According to LAK with a full core hole on r2SCAN geometries, an O atom (neighbours Ga at 1.84 Å (which has 4 O), Ga at 1.87 Å (4 O), In at 2.18 Å (6 O)) in a-InGaZnO<sub>4</sub> at a low density of 5.53 g/cm³ (melt-quench model no. 4, without defects, 1 eV smearing, energy calibration from the experimental ZnO peak position) (remark: such values missed their lab check; a learned potential made the glass) has an oxygen K-edge XAS onset (0.25 Mb cross-section threshold) of 532.53 eV, a center of gravity of the O K-edge absorption from 528 to 548 eV of 538.54 eV, an O K-edge XANES peak energy (peak 1 of 3) of 534.2 eV, an O K-edge photoabsorption peak location (no. 2 of 3) of 536.6 eV and an E<sub>peak</sub> (O K-edge absorption, peak 3 of 3) of 545.6 eV.